## Ta3NbV2C6 (P4mm)
r2SCAN+SOC results
calculated band gap: 0.0 eV

## rhombohedral intermetallic Nb₃V₃AlSn (R3)
PBEsol results
calculated band gap: 0.0 eV